Simulation summary

compound & symmetry & case & theory & remark & result \\
\hline
CN$_{2}$Nb$_{2}$V & P3m1 & - & DFT-PBEsol & - & electronic density of states near the Fermi level (within about 0.4 eV) 0.438 states/eV per atom \\
Hf$_{3}$N$_{5}$NbTi & R3m & - & DFT-r2SCAN & doubtful & electronic density of states near the Fermi level (within about 0.4 eV) 0.367 states/eV per atom \\
S$_{6}$Se$_{2}$VW$_{3}$ & Imm2 & As substituting for S (next to 3 W), sublattice concentration 1/12 & HSE06+D3(BJ) & - & electronic density of states near the Fermi level (within about 0.4 eV) 0.314 states/eV per atom \\
Ni4Cu3Zn & I4/mmm & Al substituting for Zn, 1 in 4 & DFT-PBEsol & - & electronic density of states near the Fermi level (within about 0.4 eV) 1.114 states/eV per atom \\
IrPt4 & I4/m & - & DFT (LDA) & - & electronic density of states near the Fermi level (within about 0.4 eV) 1.432 states/eV per atom \\
Rh$_{6}$Si$_{4}$Y & P-6m2 & Pt substituting for Rh (4-fold site), sublattice concentration 1/18 & optB86b-vdW & - & electronic density of states near the Fermi level (within about 0.4 eV) 0.373 states/eV per atom \\
MgLa2Y & C2/m & - & v2-sregTM & - & electronic density of states near the Fermi level (within about 0.4 eV) 1.269 states/eV per atom \\
AlAu$_{2}$Mn & P4/mmm & Re substituting for Mn, sublattice concentration 1/8 & DFT-PBEsol & not the ground state & electronic density of states near the Fermi level (within about 0.4 eV) 0.581 states/eV per atom; spin polarization near the Fermi level -36.21 %; net μ$_{spin}$ per cell 23.9 μ_B; largest on-site spin moment 3.647 μ_B \\
AsGa$_{2}$Ni$_{9}$ & P4/mmm & neutral C in an interstitial position, 48 atoms per supercell & DFT-PBEsol & - & electronic density of states near the Fermi level (within about 0.4 eV) 0.769 states/eV per atom; net μ$_{spin}$ per cell 0.000 μ_B; largest on-site spin moment 0.000 μ_B \\
Co2Os2Ga & Cm & - & optPBE-vdW & - & electronic density of states near the Fermi level (within about 0.4 eV) 1.196 states/eV per atom; enthalpy of mixing ΔH$_{mix}$ from the I4/m end members Os$_{4}$Ga and Co$_{4}$Ga -8.608 meV per atom \\
AuCa$_{2}$Sr$_{2}$ & C2/m & Y substituting for Sr, sublattice concentration 1/12 & DFT-r2SCAN & doubtful: the cells may differ in a second way, such as a distortion that only some of them made, so their differences needn't come from the stated change & electronic density of states near the Fermi level (within about 0.4 eV) 1.005 states/eV per atom \\
IrRh6Zn & P4/mmm & Ag substituting for Rh (next to 4 Ir and 8 Rh), 1 in 24 & DFT-HSE06 & - & electronic density of states near the Fermi level (within about 0.4 eV) 0.615 states/eV per atom \\
Al$_{5}$Ni$_{2}$Pt$_{2}$Ru & P4mm & neutral vacant Pt site (next to 8 Al, 1 Ni, 4 Pt and 1 Ru), 40 atoms per supercell & r2SCAN+rVV10 & - & electronic density of states near the Fermi level (within about 0.4 eV) 0.394 states/eV per atom \\
AuBaMg & P31m & neutral Mg-on-Ba antisite, 27 atoms per supercell & DFT-PBEsol & - & electronic density of states near the Fermi level (within about 0.4 eV) 0.629 states/eV per atom \\
MgCr3Fe2O8 & R3m & neutral Fe vacancy (4-fold site), 28-atom cell & DFT-PBEsol & doubtful: the cells may be in different spin or electronic states, so their differences needn't come from the stated change & electronic density of states near the Fermi level (within about 0.4 eV) 0.593 states/eV per atom; spin polarization near the Fermi level 10.45 %; net μ$_{spin}$ per cell 17.92 μ_B \\
MgAu6In & P-6m2 & neutral Au interstitial, 24-atom cell & DFT-r2SCAN & - & electronic density of states near the Fermi level (within about 0.4 eV) 0.278 states/eV per atom \\
P$_{3}$Pd$_{6}$Y$_{2}$ & P31m & neutral P self-interstitial, 33 atoms per supercell & SCAN & - & electronic density of states near the Fermi level (within about 0.4 eV) 0.389 states/eV per atom \\
Au$_{3}$Ba$_{2}$Si & Pmm2 & neutral O in an interstitial position, 24 atoms per supercell & DFT-HSE06 & - & electronic density of states near the Fermi level (within about 0.4 eV) 0.326 states/eV per atom \\
ordered Ba$_{0.25}$Ca$_{0.75}$Al$_{2}$ & P3m1 & neutral vacant Ca site (next to 12 Al and 4 Ca), 36 atoms per supercell & DFT-HSE06 & - & electronic density of states near the Fermi level (within about 0.4 eV) 0.416 states/eV per atom \\
HfSi$_{6}$TaZr & P2 & - & r2SCAN+SOC & - & electronic density of states near the Fermi level (within about 0.4 eV) 0.260 states/eV per atom \\
HfInTi$_{2}$ & P4/mmm & neutral O in an interstitial position, 32 atoms per supercell & DFT-PBEsol & - & electronic density of states near the Fermi level (within about 0.4 eV) 1.127 states/eV per atom \\
CaRu6P4 & P-6m2 & neutral P vacancy (9-fold site), 33-atom cell & DFT-r2SCAN & - & electronic density of states near the Fermi level (within about 0.4 eV) 0.712 states/eV per atom \\
PdPt$_{5}$Se$_{12}$ & C2/m & - & HSE06+D3(BJ) & - & electronic density of states near the Fermi level (within about 0.4 eV) 0.105 states/eV per atom \\
B20 AlPt & P2$_{1}$3 & Ta substituting for Pt, sublattice concentration 1/32 & r2SCAN+rVV10 & - & electronic density of states near the Fermi level (within about 0.4 eV) 0.215 states/eV per atom \\
C$_{4}$HfTa$_{3}$ & Cmmm & neutral O in an interstitial position, 32 atoms per supercell & DFT-r2SCAN & - & electronic density of states near the Fermi level (within about 0.4 eV) 0.259 states/eV per atom \\
MgAg2Cu & I-4m2 & neutral H interstitial, 36-atom cell & DFT-PBEsol & - & electronic density of states near the Fermi level (within about 0.4 eV) 0.280 states/eV per atom \\
LaPdSi & I41md & - & DFT-r2SCAN & - & electronic density of states near the Fermi level (within about 0.4 eV) 0.594 states/eV per atom \\
hexagonal tantalum disilicide & - & Au substituting for Ta, x_Au = 5.56% & vdW-DF3-opt2 & - & electronic density of states near the Fermi level (within about 0.4 eV) 0.307 states/eV per atom \\
AsBaGaRh$_{2}$ & I4mm & - & HSEsol & - & electronic density of states near the Fermi level (within about 0.4 eV) 0.228 states/eV per atom \\
ScTeS & Cmcm & Br substituting for Te, 1 in 12 & DFT-HSE06 & - & electronic density of states near the Fermi level (within about 0.4 eV) 0.161 states/eV per atom \\
L12 Co$_{3}$Ti & - & - & r2SCAN+SOC & doubtful & electronic density of states near the Fermi level (within about 0.4 eV) 0.748 states/eV per atom; largest on-site spin moment 1.231 μ_B; maximum on-site orbital magnetic moment (absolute value) 0.055 μ_B \\
C$_{2}$SbSc$_{3}$ & P6$_{3}$/mmc & Hf substituting for Sc (3-fold site), sublattice concentration 1/18 & r2SCAN-L & doubtful: the cells may differ in a second way, such as a distortion that only some of them made, so their differences needn't come from the stated change & electronic density of states near the Fermi level (within about 0.4 eV) 0.396 states/eV per atom \\